Simulation summary

* Co-Pt-Ni compound CoPt2Ni [I4/mmm, No. 139], (100) slab, 9.4 Å film: HSE06 (remark: doubtful: the cells may be in different spin or electronic states, so their differences needn't come from the stated change) workfunction 4.7 eV
* Heusler ScNi2In: r2SCAN+SOC DOS near E_F (about ±0.4 eV) 0.653 states/eV per atom
* Fr2VOF5 [I4mm], (100) surface, 9.5 Å film: HISS+SOC electron affinity (EA) 4.0 eV
* Ti4Nb2CN5 [C2/m], Cl substituting for N (site 3 of 3), 1 in 15: GGA-PBEsol DOS near E_F (about ±0.4 eV) 0.411 states/eV per atom
* Ba1 Cu1 P1 S4 [I-4, No. 82], neutral P vacancy (V_{P}), 28-atom cell: GGA-PBEsol net magnetic moment of the simulation cell (spin only) 0.988 μB, maximum atom-resolved spin moment 0.152 μB
* Ba2FeBiO6 [Fm-3m], (110) surface, 11.7 Å film: r²SCAN (remark: not the ground state; doubtful) spin polarization near the Fermi level 84.48 %
* Pd1 Se3 Si1 [C2/m, No. 12]: rev-vdW-DF2 optical transition energy (median) 3.269 eV, direction-averaged hole mass m_h (harmonic mean) 1.359 m₀
* barium calcium tantalum oxide (Ba2CaTaO6) [C2/m, No. 12], (010) slab, 8.9 Å film: GGA-PBEsol workfunction 5.7 eV
* copper indium antimonide (Cu2In2Sb) [C2/m, No. 12], (100) slab, 12.9 Å film: r²SCAN DOS near E_F (about ±0.2 eV) 0.427 states/eV per atom
* magnesium cadmium telluride (MgCd2Te3) [P3m1, No. 156], Bi dopant on a Te site (Bi_{Te}) (site 3 of 6), 1 in 18: HSE06 (remark: doubtful) net magnetic moment of the simulation cell (spin only) 0.000 μB, maximum atom-resolved spin moment 0.000 μB
* La-Co-Sn compound La9Co2Sn3 [P-3m1, No. 164], neutral La vacancy (V_{La}) (13-fold site), 28-atom cell: HSEsol DOS near E_F (about ±0.4 eV) 0.620 states/eV per atom
* indium gallium selenide (InGaSe3) [P21/m, No. 11]: rVV10 G_H 9.18 GPa, E_Hill 24.73 GPa, Poisson's ratio from the Hill-averaged bulk and shear moduli 0.347